Simulation summary

Sc2Os3Si (space group P63/mmc), (10-12) surface by r²SCAN → surface energy σ 2.08 J/m²